DFT (LDA) gives MnLiNaBr2Cl2 (space group #6) (remark: doubtful: it includes the strain energy of another functional's geometry) an energy of mixing from Li2MnBr2Cl2 and Na2MnBr2Cl2 in the Pmm2 structure of -1.944 meV/atom.

SCAN predicts that Mn2LiNa3Br4Cl4 (space group #6) (remark: doubtful: it includes the strain energy of another functional's geometry) has an energy of mixing from Li2MnBr2Cl2 and Na2MnBr2Cl2 in the Pmm2 structure of 3.282 meV/atom.